formula	symmetry	case	experimental value	functional	remark	result
alpha-OsP4	P21/c	neutral Li interstitial, 30-atom cell	undoped OsP4 (r, CdP4 type, P21/c): band gap = 0.4 eV (powder, 300 to 500 K, thermal gap, twice the resistivity activation energy, resistivity vs temperature)	r2SCAN+rVV10	-	calculated max. energy gap near EF 0.615 eV; calculated gap between the highest occupied and lowest unoccupied levels 0.000 eV
Fr₃TeSe	P3, No. 143	Sb-for-Se substitution (SbSe), sublattice concentration 1/6	-	TM	-	calculated max. energy gap near EF 0.638 eV; calculated gap between the highest occupied and lowest unoccupied levels 0.000 eV
GaAl5P6	P31m	neutral P vacancy (site 1 of 3), 36-atom cell	-	SCAN	-	calculated max. energy gap near EF 1.165 eV; calculated gap between the highest occupied and lowest unoccupied levels 0.000 eV
PdZrSi	Pnma, No. 62	-	-	B3LYP	doubtful: the cell isn't fully relaxed	calculated max. energy gap near EF 0.472 eV; calculated gap between the highest occupied and lowest unoccupied levels 0.472 eV
GdSeO₃Cl	Pnma, No. 62	F-for-O substitution (FO) (2-fold site), sublattice concentration 1/12	-	r2SCANh	doubtful	calculated max. energy gap near EF 2.196 eV
SiO₂	P6₃22, No. 182	Au-for-Si substitution (AuSi), sublattice concentration 1/12	undoped SiO2 (quartz, P3121): band gap = 9.0 eV (approximate)	DFT-PBEsol	-	calculated max. energy gap near EF 3.520 eV; calculated gap between the highest occupied and lowest unoccupied levels 0.381 eV
NbAlBa₂O₆	P4/mmm, No. 123	neutral Nb vacancy (VNb), 40-atom supercell	-	DFT-r2SCAN	-	calculated max. energy gap near EF 2.492 eV; calculated gap between the highest occupied and lowest unoccupied levels 0.000 eV
AlGaCu₂S₄	I-42m, No. 121	Zn-for-Cu substitution (ZnCu), 25% Zn substitution	-	DFT-HSE06	-	calculated max. energy gap near EF 1.565 eV; calculated gap between the highest occupied and lowest unoccupied levels 0.000 eV
GaIn₆ScN₈	C2/m, No. 12	neutral Ga on the In site (GaIn) (site 2 of 3), 32-atom supercell	-	HISS	doubtful: the cells may differ in a second way, such as a distortion that only some of them made, so their differences needn't come from the stated change	calculated max. energy gap near EF 2.208 eV; calculated gap between the highest occupied and lowest unoccupied levels 2.208 eV
Ba2FeNbO6	Fm-3m	-	-	DFT-HSE06	not the ground state	calculated max. energy gap near EF 2.718 eV; calculated gap between the highest occupied and lowest unoccupied levels 2.718 eV; maximum local spin moment 4.213 μ_B
IrBa₄O₆	R-3c, No. 167	-	-	DFT-HSE06	-	calculated max. energy gap near EF 1.482 eV; calculated gap between the highest occupied and lowest unoccupied levels 1.157 eV; maximum local spin moment 0.692 μ_B
Cd3Zn2S4Te	Imm2	neutral Zn-on-Cd antisite (site 1 of 3), 30-atom cell	-	DFT-HSE06	-	calculated max. energy gap near EF 1.341 eV; calculated gap between the highest occupied and lowest unoccupied levels 1.341 eV
tiemannite (HgSe)	-	Pb-for-Hg substitution (PbHg), sublattice concentration 1/16	undoped HgSe (F-43m): band gap = 0.0 eV (zero-gap material)	DFT-HSE06	-	calculated max. energy gap near EF 0.509 eV; calculated gap between the highest occupied and lowest unoccupied levels 0.509 eV
chalcopyrite ZnSiP₂	-	-	band gap = 2.07 eV (chalcopyrite, pseudodirect)	DD-r2SCANH	-	calculated max. energy gap near EF 2.099 eV; calculated gap between the highest occupied and lowest unoccupied levels 2.099 eV
Zn₈Cd₈SeO₁₅	R3m, No. 160	-	-	DFT-HSE06	-	calculated max. energy gap near EF 0.291 eV; calculated gap between the highest occupied and lowest unoccupied levels 0.291 eV; maximum local spin moment 0.000 μ_B
FeNa₂Br₄	Cmmm, No. 65	Cl-for-Br substitution (ClBr) (5-fold site), 6.25% Cl substitution	-	M06-SX	doubtful: the run may have ended in a false, metastable or unconverged electronic or spin state	calculated max. energy gap near EF 4.133 eV; calculated gap between the highest occupied and lowest unoccupied levels 4.133 eV
Pb₃O₄	P4₂/mbc, No. 135	Tl-for-Pb substitution (TlPb) (3-fold site), sublattice concentration 1/12	undoped Pb3O4 (red lead, P42/mbc): band gap = 2.25 eV	DD-RSH-CAM	-	calculated max. energy gap near EF 1.659 eV; calculated gap between the highest occupied and lowest unoccupied levels 1.659 eV; total magnetic moment per cell 1 μ_B; maximum local spin moment 0.152 μ_B
PtK₃H₅	P4/mbm, No. 127	-	-	r2SCANh	-	calculated max. energy gap near EF 4.141 eV; calculated gap between the highest occupied and lowest unoccupied levels 4.141 eV
RhKSe₂	R3m, No. 160	Mn-for-Rh substitution (MnRh), 14.3% Mn substitution	-	DD-r2SCANH	doubtful: the run may have ended in a false, metastable or unconverged electronic or spin state	calculated max. energy gap near EF 0.984 eV; calculated gap between the highest occupied and lowest unoccupied levels 0.000 eV
CoHfSr₄O₈	Cmmm, No. 65	-	-	DFT-HSE06	-	calculated max. energy gap near EF 2.673 eV; calculated gap between the highest occupied and lowest unoccupied levels 2.673 eV; maximum local spin moment 1.047 μ_B
Zn₇MgS₄Se₄	P3m1, No. 156	-	-	r2SCAN+rVV10	-	calculated max. energy gap near EF 2.108 eV; calculated gap between the highest occupied and lowest unoccupied levels 2.108 eV
Ga₃BP₄	Amm2, No. 38	Al-for-B substitution (AlB), sublattice concentration 1/4	-	DFT (LDA)	-	calculated max. energy gap near EF 1.026 eV; calculated gap between the highest occupied and lowest unoccupied levels 1.026 eV
FeLa₂LiO₆	R-3, No. 148	Hf-for-La substitution (HfLa), sublattice concentration 1/8	-	DFT-HSE06	not the ground state; doubtful	calculated max. energy gap near EF 2.070 eV
Sn₄Si₃Ge₅	P3m1, No. 156	-	-	Hartree-Fock	doubtful	calculated max. energy gap near EF 4.905 eV; calculated gap between the highest occupied and lowest unoccupied levels 4.905 eV
InSb	-	Zr-for-In substitution (ZrIn), sublattice concentration 1/16	undoped InSb (sphalerite, F-43m): band gap = 0.17 eV (300 K, direct)	DFT-HSE06	-	calculated max. energy gap near EF 0.625 eV; calculated gap between the highest occupied and lowest unoccupied levels 0.000 eV
Al₅In₂Sb₇	Imm2, No. 44	neutral Al on the In site (AlIn), 28-atom supercell	-	DD-PBE0	-	calculated max. energy gap near EF 1.435 eV; calculated gap between the highest occupied and lowest unoccupied levels 1.435 eV
rhombohedral Bi₂Se₃	R-3m, No. 166	Co-for-Bi substitution (CoBi), sublattice concentration 1/14	undoped Bi2Se3 (tetradymite type, R-3m): band gap = 0.28 eV	GW (G0W0 from r2SCAN)	-	calculated max. energy gap near EF 0.702 eV; calculated gap between the highest occupied and lowest unoccupied levels 0.702 eV
BaV2F6	P-31m	-	-	DFT-PBEsol	not the ground state	calculated max. energy gap near EF 0.725 eV; calculated gap between the highest occupied and lowest unoccupied levels 0.725 eV
Ga₂InP₃	Pm, No. 6	As-for-P substitution (AsP) (site 6 of 6), sublattice concentration 1/12	-	B3LYP	-	calculated max. energy gap near EF 2.041 eV; calculated gap between the highest occupied and lowest unoccupied levels 2.041 eV
InBi₂Se₄I	C2/m, No. 12	neutral interstitial Kr (Krᵢ), 24-atom supercell	-	HISS	-	calculated max. energy gap near EF 1.846 eV; calculated gap between the highest occupied and lowest unoccupied levels 1.846 eV
CsH₂N	P1, No. 1	neutral native H interstitial (Hᵢ), 52-atom supercell	-	DFT-PBEsol	doubtful: the cell isn't fully relaxed	calculated max. energy gap near EF 1.601 eV; calculated gap between the highest occupied and lowest unoccupied levels 0.000 eV
SnCs₂BrI₃	Immm, No. 71	neutral I vacancy (VI) (2-fold site), 35-atom supercell	-	DFT-PBEsol	doubtful: a label or description may not fit the structure that was computed	calculated max. energy gap near EF 0.967 eV; calculated gap between the highest occupied and lowest unoccupied levels 0.000 eV